crystal  system  theory  remark  result
Cl substituting for N in a stack of amorphous HfO$_2$ sandwiched between TiN(001) electrodes  outermost electrode layer at interface 1, site coordinated by 5 Ti, 8.6×10¹³ cm⁻²  LAK  one site in one model; not checked against measurements  defect formation energy for electrons exchanged with the electrode Fermi level, with respect to Cl$_2$ and N$_2$ molecules 2.07 eV
Si on Al's site in a stack of amorphous Al2O3 between Mo(110) electrodes with 6.2 more O per nm²  9.3 Å from the electrode's outer plane at interface 2, in the amorphous Al2O3, at a site bonded to 4 O, 8.9×10¹³ per cm²  LAK  one site in one model; a lone defect's would differ; not checked against measurements  formation energy at the electrode's Fermi level (against Si and fcc Al) 1.96 eV
Cl replacing O in the TiN(001) / a-Ta$_2$O$_5$ / TiN(001) stack with 5.2 O atoms per nm² in excess  2.2 Å from the terminating plane of the electrode at interface 1, local bonding 1 Ta + 1 Ti, density per area 8.6×10¹³ cm⁻²  GGA-PBEsol  one site in one model; not checked against measurements  defect formation energy for electrons exchanged with the electrode Fermi level, with respect to Cl$_2$ and O$_2$ molecules 2.60 eV
H_i in an a-Al$_2$O$_3$ stack between TiN(001) electrodes with 5.2 O/nm² in excess  3.2 Å deep in the electrode from interface 1, areal density 8.6×10¹³ cm⁻²  r²SCAN  one site in one model; not checked against measurements  defect formation energy for electrons exchanged with the electrode Fermi level, with respect to H$_2$ molecules 2.32 eV